Calculated properties

Compound  Space group  Functional  Remark  Result
Rb3Y3NpO8  R-3m, #166  r2SCAN  -  sizes of spin moments (with spin-orbit coupling, Np) 2.45 μB; net spin moment (with spin-orbit coupling) 2.86 μB per formula unit
Mg4NiGa  I4/mcm  r2SCAN  -  states at the Fermi level 0.37 per eV per atom
Rb3AcPu2S6  C2/m, #12  r2SCAN+rVV10  -  electrons per atom (filled shells, Pu 5f) 5.3; band centre from the valence band top (filled shells, Pu 5f) -0.67 eV; electrons per atom (filled shells, S 3p) 4.8; band centre from the valence band top (filled shells, S 3p) -2.62 eV
Na2MnTe2  Ibam, #72  r2SCAN+rVV10  -  distance to the next valence band of its spin 0.00 eV
Sr4Pt2Ag  R-3m, #166  r2SCAN  metallic, and in good metals electrons carry most of the heat  bulk over shear modulus 2.51; longitudinal sound speed 2.98 km/s; transverse sound speed 1.52 km/s; mean sound speed 1.70 km/s; Debye temperature 165 K; minimum lattice thermal conductivity 0.35 W/(m K)
Fr2WOCl5  I4mm  r2SCAN+U+rVV10  -  electron effective mass 8.20 m_e
C15H13NO3  P-1, #2  r2SCAN+rVV10  -  calculated least direct gap 2.08 eV
Tl4SeS2  Cmcm, #63  r2SCAN+rVV10  -  volume 29.3 Å³/atom
CrMnRhGa  F-43m, #216  r2SCAN  -  nearest neighbours (Cr–Ga) 2.62 Å; nearest neighbours (Mn–Rh) 2.62 Å
Tl2Cu2GeTe4  Fmm2  r2SCAN+rVV10  -  formation energy -0.18 eV/atom
VP3O9  P212121, #19  r2SCAN+U  -  field gradient Vzz (V) -7.48 ×10²¹ V/m²; field gradient's asymmetry (V) 0.10; quadrupole coupling size (V) 9.41 MHz; highest NQR line (V) 2.01 MHz
C10H12Cl6FeO8Ru2  P21/c, #14  r2SCAN+U+rVV10  -  energy above hull 113 meV/atom; density 2.28 g/cm³
Y6RhO12  R-3  r2SCAN  -  mean Bader charge (Y) 2.23 e; mean Bader charge (Rh) 2.02 e; mean Bader charge (O) -1.28 e
KLa2OsO6  P21/c  r2SCAN  -  energy above hull 39 meV/atom; cohesive energy 5.96 eV/atom; density 6.68 g/cm³; formation energy with spin-orbit coupling -2.570 eV/atom
AcP2  Cc, #9  r2SCAN+rVV10  -  mean Bader charge (Ac) 1.86 e; mean Bader charge (P) -0.93 e
Mg2Pt2Zn3  C2/m, #12  r2SCAN  -  absorption of a small sphere in water (400 to 700 nm) 17 μm²/μm³; absorption of a small sphere in water (700 to 1350 nm) 4.9 μm²/μm³